First-principles data

- titanium(0001): DFT-PBEsol (remark: the program warned about an electronic state) first moment of the d-projected DOS of top-layer Ti, relative to the Fermi level 1.05 eV
- bare TiN(100): r2SCAN+rVV10 (remark: the program warned about an electronic state) first moment of the d-projected DOS of top-layer Ti, relative to the Fermi level 0.83 eV